rhombohedral HfZrVSe6 (R3) (on the lattice of HfZrVS6) was studied in HSE12s, where its total magnetic moment per atom equals 0.18 μB/atom.
Ni12AlAgCu2 (P-1) (-1.5% biaxial strain in the (010) plane) was studied in r2SCAN, where its longest Ag bond length in the first coordination shell equals 2.582 Å and its out-of-plane strain ε⊥ for the (010) orientation equals 1.662 %.
VNi7 (Fm-3m) (+1% biaxial strain in the (001) plane) was studied in LDA, where its calculated band gap Eg equals 0.00 eV.
TaFe4Hg (F-43m) was studied in PBEsol, where its total magnetic moment per atom equals 1.02 μB/atom.
Sr2MgPd4Sb3 (P-4m2) (+3.6% biaxial strain in the (100) plane) was studied in LDA, where its density of states N(E) averaged over approximately EF ± 0.2 eV equals 0.472 states/eV per atom.
triclinic C8H6IN (P-1) was studied in r2SCANh, where its calculated min. direct gap equals 4.102 eV.
Within r2SCAN+D3(BJ), trigonal ordered PtS0.2Se0.8Te (P3m1) (+0.5% biaxial strain in the (0001) plane) is found to have a volume per atom of 22.2 Å³ per atom.
Within r2SCAN+D3(BJ), triclinic C10H6Br2CuI4N2 (P-1) is found to have a largest single-site spin moment (m_max) of 0.537 Bohr magnetons.
monoclinic YCuSnS3 (P2_1/m) was studied in DD-RSH-CAM+SOC, where its calculated min. direct gap equals 2.388 eV.
Within r2SCAN, rhombohedral MgS (R3m) is found to have a calculated band gap Eg of 4.14 eV.
Within PBEsol, rhombohedral Cs2Na2HgSb2 (R-3m) is found to have a calculated min. direct gap of 0.814 eV.
Within MACE-MPA-0 (machine-learned potential), orthorhombic ordered Cu3Si0.5Ge0.5 (Pmm2) (-1% uniaxial strain along [100]) is found to have a strain energy per atom of 0.464 meV atom⁻¹ and a uniaxial stress σ (positive in tension) of -1.195 GPa.